Computed values

Calculations on Ge5Si [P3m1, #156] ([0001] axis strained uniaxially by +0.8%) with GFN1-xTB (tight binding) yield a cell volume per atom of 24.0 Å^3/atom.
With vdW-DF3-opt2, we obtain for ordered Na0.5Cs0.5LaTe2 [P2/m, #10] (remark: doubtful) a conduction-band effective mass of 0.55 m_0.
With r2SCAN, we obtain for SrSnSeO6 [P312, #149] (lattice fixed to that of CaSnSeO6) a mean NN distance of 1.892 angstrom and an average Sr-site bond length (6 nearest neighbors) of 2.427 angstrom.
Calculations on Co2AlSi [Fm-3m, #225] (+1.6% biaxial strain parallel to (110)) with HISS (remark: without LO-TO splitting) yield a top zone-centre optical mode of 382 1/cm.
With r2SCAN, we obtain for ScNi4In [Cmmm] a cell volume per atom of 14.3 Å^3/atom.
With MACE-MPA-0 (machine-learned potential), we obtain for HfTi2Cu2NiAl3 [Amm2, #38] a K0 of 127 GPa.
Calculations on Cs2KNaOAt2 [Immm, #71] with HSE06 yield a cell volume per atom of 40.5 Å^3/atom.
With ωB97X, we obtain for Pb2HgSn3Se6 [C2/m, #12] ([010] axis strained uniaxially by -3%) a calculated Eg (direct) of 4.934 eV.
Calculations on BaW2S6 [C2/m, #12] with r2SCAN yield a softest optical mode frequency at q = 0 (negative if unstable) of 26.37 1/cm.
With PET-OMat-S (machine-learned potential), we obtain for ordered Cs0.5Rb0.5ZnP [P-3m1, #164] a cell volume per atom of 28.1 Å^3/atom.
With HISS+SOC, we obtain for ordered Cs0.5Rb0.5CaSb [P4mm, #99] a calculated energy band gap of 2.26 eV.
With r2SCAN, we obtain for ordered BeZnS1.25Se0.75 [R3m, #160] a conduction-band effective mass of 0.30 m_0.